Simulation summary

Calculations on Ru(CO)₅ on Al/Ru-terminated RuAl(110) with rev-vdW-DF2 (remark: a pose with a barely broken bond is lower; some starts fell apart, so it may be short-lived) yield a longest intra-adsorbate C-O bond length of 1.25 Å.